First-principles data

formula, symmetry, system, experimental value, functional, remark, result
monoclinic NbTe₂, -, +3% (010) biaxial strain, -, r2SCAN, -, d_max from Te to its first coordination shell 2.992 Å; lattice strain perpendicular to the (010) planes -1.177 %
trigonal Hf₂CN₄, P-3m1, -, -, HSE06+BSE, -, binding energy of the first direct exciton 0.350 eV; index of refraction at 589 nm (excitons included) 2.552
trigonal Mo₄Al₂Nb₃, P-3m1, under uniaxial strain of -4.5% in the [1-100] direction, -, vdW-DF, -, D(E) averaged from about 0.2 eV below to about 0.2 eV above E_F 0.629 states/eV per atom
Zn4TeSSe2, Pm, Pm order with 62% unlike pairs, -, r2SCAN, -, atomic volume 23.3 Å³/atom
tetragonal NiLiNaRbO₂, I-4m2, cell parameters taken from KNaLiNiO₂, -, HSE06, -, magnetic moment per atom 0.17 μB per atom
Ba4RhP, C2/m, -, -, PBEsol, -, D(E) averaged from about 0.2 eV below to about 0.2 eV above E_F 0.757 states/eV per atom
monoclinic Ta₃Sr₂O₈, C2/m, -, -, SCAN+rVV10, "doubtful: a missing or small moment may come from starting with too little spin, or none", computed energy band gap 0.00 eV
hexagonal VHf₆Sb₂, P-62m, pressure: 3 GPa, -, r2SCAN, -, (V − V_0)/V_0 -2.332 %
orthorhombic CF₄, Cmc2₁, pressure: 2 GPa, -, HSE06+D3, doubtful, direction-averaged hole mass m_h (harmonic mean) 6.723 m0
monoclinic SmHO₂, P2₁/m, -, -, TASK, -, largest on-site spin moment 4.902 Bohr magnetons
orthorhombic SnFeMn, Pnma, -, -, PBEsol, -, enthalpy of formation 0.14 eV/atom
rhombohedral Hf₂NiFeO₆, R3, -, -, PBEsol+DMFT, -, largest screened d-shell local moment in the paramagnetic phase 3.848 Bohr magnetons; largest instantaneous d-shell magnetic moment 3.869 Bohr magnetons
Ti4Si5Ge3, Cm, on the lattice of Zr4Si5Ge3, -, PBEsol, -, D(E) averaged from about 0.4 eV below to about 0.4 eV above E_F 0.426 states/eV per atom
Co2Ni2PtAl5, P2/m, -, -, SevenNet-l3i5 (machine-learned potential), -, Voigt–Reuss–Hill shear modulus 39.38 GPa; Hill Young's modulus E_H 109.8 GPa; Poisson's ratio (Voigt–Reuss–Hill average) 0.394; polycrystalline longitudinal elastic wave velocity v_l 5.473 km s⁻¹; transverse acoustic velocity v_T in polycrystalline form 2.286 km s⁻¹; θ_D^el 332.1 K
hexagonal TiBi₂CaO₆, P-6m2, -, -, r2SCAN, -, enthalpy of formation -2.07 eV/atom
Hf2GeSiO8, P-4m2, +1.5% biaxial strain in the (001) plane, -, WC, -, electron band mass 0.58 m0
orthorhombic NiAg₃La₂, Pmm2, -, -, r2SCAN, -, enthalpy of formation -0.24 eV/atom
L12 AgCu₃, Pm-3m, -, -, EAM (force field), -, atomic volume 13.5 Å³/atom
tetragonal Ca₂SrBaP₂O, I4mm, -, -, TASK, -, electron band mass 0.32 m0
trigonal Mg₄S₂SeTe, P3m1, -, -, PET-MAD-S 1.6 (machine-learned potential), without LO-TO splitting, highest-frequency Γ mode without LO–TO splitting 393 cm^-1
Fe6PtPd, Cm, -, -, PBEsol, -, magnetic moment per atom 2.06 μB per atom
monoclinic AlAsO₄, C2, -, -, PBEsol, -, electron band mass 0.69 m0
Sr2YInTe4, P2/m, -, -, PBEsol, without LO-TO splitting, highest-frequency Γ mode without LO–TO splitting 163 cm^-1
hexagonal Al₂Ag₃Sr, P6/mmm, "under uniaxial strain of +3% in the [0001] direction, other dimensions fixed", -, r2SCAN, -, mean nearest-neighbour distance 2.858 Å; d_min(Ag–first shell) 2.761 Å; d_max from Ag to its first coordination shell 2.896 Å
hexagonal Zr₂N₂Te, P6₃/mmc, -, -, PBEsol, -, D(E) averaged from about 0.2 eV below to about 0.2 eV above E_F 0.120 states/eV per atom
monoclinic BaSbS₂F, P2₁/c, -, -, r²SCAN+D3(BJ), -, electron band mass 0.56 m0
monoclinic Nb₃Bi₄LiO₁₄, C2/c, sheared by +4.5% between the [001] and [010] axes, unstrained Nb3Bi4LiO14 (C2/c): band gap = 3.0 eV, LAK, -, computed minimum vertical band gap 3.541 eV
MoTe2, -, "sheet, +3.2% biaxial strain in its plane", -, mBEEF, -, electron work function 5.07 eV
Hf3Mo2Se9Te, P3m1, -, -, r2SCAN, doubtful: it includes the strain energy of another functional's geometry, enthalpy of formation -1.03 eV/atom
triclinic C₃₀H₃₆Br₂N₂O₄, P-1, pressure: 1 GPa, -, rVV10, doubtful: the cell isn't fully relaxed; without LO-TO splitting, highest-frequency Γ mode without LO–TO splitting 3133 cm^-1
Sr3Ga2Cu2O5Se2, I4/mmm, +0.5% uniaxial strain along [100], -, HSE06, -, computed minimum vertical band gap 1.062 eV
orthorhombic NaHCl₂, Pnnm, under uniaxial strain of +3% in the [010] direction, -, vdW-DF-cx, -, electron band mass 0.43 m0